Simulation summary

Calculations on MgSnO2 (P4_2mc, No. 105) with SevenNet-l3i5 (machine-learned potential) yield an energy relative to the Imma order of 5.856 meV/atom.